DFT results

Within DFT-r2SCAN, melilite-type Ho2Be2SiO7 is found to have a Ho 5d PDOS per atom integrated over occupied states of 1.1, an occupied Ho 5d band center relative to the valence band maximum of -2.32 eV, a Si 3p PDOS per atom integrated over occupied states of 0.9, an occupied Si 3p band center relative to the valence band maximum of -4.43 eV, an O 2p PDOS per atom integrated over occupied states of 5.0 and an occupied O 2p band center relative to the valence band maximum of -2.20 eV.
NiAu5In4 (space group C2/m) was studied in DFT-r2SCAN, where its In 5p PDOS per atom integrated over occupied states equals 2.0 and its In 5p-band center vs. EF (occupied states) equals -3.65 eV.
Within DFT-r2SCAN, tetragonal CaHf4Rh5 (space group P4/mmm) is found to have a Hf 5d PDOS per atom integrated over occupied states of 2.8, a Hf 5d-band center vs. EF (occupied states) of -3.31 eV, a Rh 4d PDOS per atom integrated over occupied states of 8.4 and a Rh 4d-band center vs. EF (occupied states) of -3.14 eV.
C22H20B2F8N4 (space group P-1) was studied in r2SCAN+rVV10, where its N 2p PDOS per atom integrated over occupied states equals 3.6, its occupied N 2p band center relative to the valence band maximum equals -4.90 eV, its F 2p PDOS per atom integrated over occupied states equals 5.6 and its occupied F 2p band center relative to the valence band maximum equals -3.78 eV.
AgGa5Al6 (space group C2/m) was studied in DFT-r2SCAN, where its Al 3p PDOS per atom integrated over occupied states equals 2.0 and its Al 3p-band center vs. EF (occupied states) equals -4.77 eV.
monoclinic MgScTa2N4 (space group P2/m) was studied in DFT-r2SCAN, where its Sc 3d PDOS per atom integrated over occupied states equals 1.6, its Sc 3d-band center vs. EF (occupied states) equals -4.49 eV, its Ta 5d PDOS per atom integrated over occupied states equals 3.1, its Ta 5d-band center vs. EF (occupied states) equals -4.73 eV, its N 2p PDOS per atom integrated over occupied states equals 4.3 and its N 2p-band center vs. EF (occupied states) equals -5.41 eV.
Within DFT-r2SCAN, triplite-type Cd2(PO4)F is found to have a Cd 4d PDOS per atom integrated over occupied states of 9.9, an occupied Cd 4d band center relative to the valence band maximum of -6.03 eV, a P 3p PDOS per atom integrated over occupied states of 1.0, an occupied P 3p band center relative to the valence band maximum of -4.91 eV, an O 2p PDOS per atom integrated over occupied states of 5.2 and an occupied O 2p band center relative to the valence band maximum of -2.80 eV.
tetragonal KLiIn2Br8 (space group I-4m2) was studied in r2SCAN+rVV10, where its K 3p PDOS per atom integrated over occupied states equals 6.0, its occupied K 3p band center relative to the valence band maximum equals -11.54 eV, its In 5s PDOS per atom integrated over occupied states equals 0.9, its occupied In 5s band center relative to the valence band maximum equals -5.55 eV, its In 5p PDOS per atom integrated over occupied states equals 1.4 and its Br 4p PDOS per atom integrated over occupied states equals 5.4.
trigonal Ba3MgGe2O8 (space group P-3m1) was studied in DFT-r2SCAN, where its Ba 5p PDOS per atom integrated over occupied states equals 5.9, its occupied Ba 5p band center relative to the valence band maximum equals -10.23 eV, its Ge 4s PDOS per atom integrated over occupied states equals 0.5, its occupied Ge 4s band center relative to the valence band maximum equals -6.16 eV, its Ge 4p PDOS per atom integrated over occupied states equals 1.0 and its occupied Ge 4p band center relative to the valence band maximum equals -3.20 eV.
Within DFT-r2SCAN, monoclinic Zr3AgGa3 (space group C2/m) is found to have a Zr 4d PDOS per atom integrated over occupied states of 3.0, a Zr 4d-band center vs. EF (occupied states) of -1.58 eV, an Ag 4d PDOS per atom integrated over occupied states of 9.6, an Ag 4d-band center vs. EF (occupied states) of -5.57 eV, a Ga 4s PDOS per atom integrated over occupied states of 1.1 and a Ga 4s-band center vs. EF (occupied states) of -6.73 eV.
trigonal Ba3CoSn2O9 (space group P-3m1) was studied in r2SCAN+U, where its Sn 5p PDOS per atom integrated over occupied states equals 0.9, its occupied Sn 5p band center relative to the valence band maximum equals -4.03 eV, its O 2p PDOS per atom integrated over occupied states equals 5.2 and its occupied O 2p band center relative to the valence band maximum equals -1.89 eV.
monoclinic C2H4Cl2HgN4 (space group P21/c) was studied in r2SCAN+rVV10, where its Hg 5d PDOS per atom integrated over occupied states equals 9.9, its occupied Hg 5d band center relative to the valence band maximum equals -5.19 eV, its C 2p PDOS per atom integrated over occupied states equals 2.8, its occupied C 2p band center relative to the valence band maximum equals -4.66 eV, its N 2p PDOS per atom integrated over occupied states equals 3.3 and its occupied N 2p band center relative to the valence band maximum equals -4.63 eV.
Within DFT-r2SCAN, monoclinic K2Zn(NH2)4 (potassium tetraamidozincate) (space group P21/c) is found to have a K 3p PDOS per atom integrated over occupied states of 6.0, an occupied K 3p band center relative to the valence band maximum of -12.91 eV, a Zn 3d PDOS per atom integrated over occupied states of 10, an occupied Zn 3d band center relative to the valence band maximum of -4.56 eV, a N 2p PDOS per atom integrated over occupied states of 4.5 and an occupied N 2p band center relative to the valence band maximum of -3.08 eV.
monoclinic C10H6CuN4O4 (space group P21/c) was studied in r2SCAN+rVV10, where its Cu 3d PDOS per atom integrated over occupied states equals 9.2, its occupied Cu 3d band center relative to the valence band maximum equals -2.29 eV, its C 2p PDOS per atom integrated over occupied states equals 2.2, its occupied C 2p band center relative to the valence band maximum equals -5.71 eV, its O 2p PDOS per atom integrated over occupied states equals 4.7 and its occupied O 2p band center relative to the valence band maximum equals -3.79 eV.
Within DFT-r2SCAN, tetragonal YNiIn6 (space group P4/mmm) is found to have an In 5p PDOS per atom integrated over occupied states of 2.1 and an In 5p-band center vs. EF (occupied states) of -3.59 eV.
Within r2SCAN+rVV10, C38H30CuN4O4 (space group P-1) is found to have a N 2p PDOS per atom integrated over occupied states of 3.4, an occupied N 2p band center relative to the valence band maximum of -4.86 eV, a H 1s PDOS per atom integrated over occupied states of 0.7, an occupied H 1s band center relative to the valence band maximum of -6.28 eV, a Cu 3d PDOS per atom integrated over occupied states of 9.3 and an occupied Cu 3d band center relative to the valence band maximum of -2.56 eV.